First-principles data

rev-vdW-DF2//r2SCAN+rVV10 run on OH-terminated amorphous HfO2 (6.7 OH nm⁻²), reaction O-[C2H6ClSi]* + HfCl4 → O-HfCl3* + [C2H6ClSi]Cl at a full inhibitor layer of dichlorodimethylsilane (bound by SiMe2Cl2 + H* → SiC2H6Cl* + HCl; 3.3 per nm²), 1.19 nm² supercell (remark: not checked against measurements; one patch of a glass that a learned potential made) finished: final-state energy with products adsorbed, relative to reactants at infinite separation = -0.02 eV, reaction energy to the fully separated products, referenced to the separated reactants = 0.48 eV
HSE06-D3(BJ)//r2SCAN+rVV10 run on OH-terminated amorphous SiO2 (4.1 OH nm⁻²), reaction O-H* + Mo(MeCp)(CO)2(NO) → O-Mo(CO)2(NO)* + MeCpH (Mo(MeCp)(CO)2(NO) = dicarbonyl(methylcyclopentadienyl)(nitrosyl)molybdenum) at a full inhibitor layer of (dimethylamino)trimethylsilane (bound by SiMe3(NMe2) + H* → SiC3H9* + C2H7N; 2.8 per nm²), less one molecule per cell,, 1.45 nm² supercell (remark: not checked against measurements; one patch of a glass that a learned potential made; the slab has a lower form) finished: reaction energy to the fully separated products, referenced to the separated reactants = 0.87 eV
r2SCAN+rVV10 run on pristine (100) surface of TiN, reaction [C3H5O]* + Ru(tmm)(CO)3 → [C3H5O]Ru(tmm)(CO)2* + CO (Ru(tmm)(CO)3 = tricarbonyl(trimethylenemethane)ruthenium) at a full inhibitor layer of acetone (bound by acetone → C3H5O* + ½ H2; 3.4 per nm²), 1.78 nm² supercell (remark: not checked against measurements) finished: reaction energy to the fully separated products, referenced to the separated reactants = 1.51 eV
RPBE//r2SCAN+rVV10 run on clean (0001) surface of ruthenium, reaction MeSO3H → O3SMe* + H* (by O-H scission; MeSO3H = methanesulfonic acid), 1.01 nm² supercell (remark: not checked against measurements) finished: final-state energy with products adsorbed, relative to reactants at infinite separation = -1.10 eV